Computed values

We ran AM05 on δ-MoN in P6$_3$mc and found that its net spin moment is 0.00 μB per atom.

We ran r2SCAN+rVV10 on cubic Sn$_3$Ce in Pm$\bar{3}$m (remark: in its own antiferromagnetic order) and found that its net spin moment is 0.00 μB per atom.